First-principles data

Formula & Symmetry & Method & Remark & Mixing energy relative to Ni and Ag in the Fm-3m structure [meV atom⁻¹] \\
\hline
Ag1 Ni1 & P4/mmm & revPBE & doubtful: it includes the strain energy of another functional's geometry & 292.3 \\